DFT results

CH2F2 adsorbed on Si(111), with one H on each top Si atom, coverage 0.87 per nm², intact
functional: r2SCAN+rVV10
deformation energy of the surface: 0.00 eV
deformation energy of the adsorbate: 0.00 eV
interaction energy of the deformed adsorbate and surface: -0.14 eV
nonlocal dispersion term of the adsorption energy: -0.10 eV
zero-point energy change on adsorption: 0.01 eV
highest harmonic wavenumber of the adsorbate: 3100 cm-1

AlMe2(OiPr) adsorbed on α-quartz SiO2(0001) with 9.7 geminal silanols per nm², intact molecule, surface coverage 0.70 nm^-2
functional: r2SCAN+rVV10
deformation energy of the surface: 0.58 eV
deformation energy of the adsorbate: 0.51 eV
interaction energy of the deformed adsorbate and surface: -2.66 eV
nonlocal dispersion term of the adsorption energy: -0.41 eV